First-principles data

A neutral As vacancy (site 2 of 5) in In6Ga2P3As5 (P1) (32-atom cell) was studied in HSE06, where its computed energy gap between occupied and unoccupied states equals 0.000 eV.
Within HSE06, a neutral Cl vacancy in Fr2AgBiCl6 (Fm-3m) (30-atom cell) is found to have a computed energy gap between occupied and unoccupied states of 1.242 eV, a total magnetic moment per cell of 1 μ_B and a highest spin moment of any atom of 0.362 μ_B.
Within r2SCAN, the point defect Cu_{Au} in Al1 Au2 Hf3 (Fd-3m) (1/8 substitution) is found to have a computed energy gap between occupied and unoccupied states of 0.000 eV.
Within WC, the point defect Ag_{Pd} in palladium diphosphide (PdP2) (Pa-3) (doped with 25% silver) is found to have a computed energy gap between occupied and unoccupied states of 0.000 eV.
Cl substituting for Se in ScAgSe2 (P-421m) (1 in 16) was studied in AM05, where its computed energy gap between occupied and unoccupied states equals 0.000 eV.
As substituting for In in wurtzite InN (P63mc) (1 in 24) was studied in r2SCAN+D4, where its computed energy gap between occupied and unoccupied states equals 0.000 eV.
Within SCAN+rVV10, the neutral point defect Al_{i} in Al1 As2 In3 P2 (P3m1) (calculated in a cell of 32 atoms) (remark: doubtful: the moment doesn't fit the electron count, so bands are partly filled on this k-mesh) is found to have a computed energy gap between occupied and unoccupied states of 0.000 eV.
Within HSE06, Cd1 Pb2 Se4 Sn1 (P2/m) is found to have a computed energy gap between occupied and unoccupied states of 0.057 eV.
Within HSE06, the point defect Ni_{In} (site 1 of 2) in c-indium(III) oxide (1/16 substitution) is found to have a computed energy gap between occupied and unoccupied states of 1.142 eV, a total magnetic moment per cell of 1 μ_B and a highest spin moment of any atom of 1.134 μ_B.
Within HSEsol, Ga5Al2P3Sb4 (Cm) is found to have a computed energy gap between occupied and unoccupied states of 0.167 eV.
Within HSE06, the point defect Sn_{Ga} (site 2 of 2) in B1 Ga2 In1 P4 (R3m) (1/8 substitution) is found to have a computed energy gap between occupied and unoccupied states of 0.000 eV.
Within HSE06, the point defect Fe_{Mo} (site 3 of 3) in Mo3 S6 Te2 W1 (P3m1) (doped with 16.7% iron) is found to have a computed energy gap between occupied and unoccupied states of 0.000 eV, a total magnetic moment per cell of 2 μ_B and a highest spin moment of any atom of 2.800 μ_B.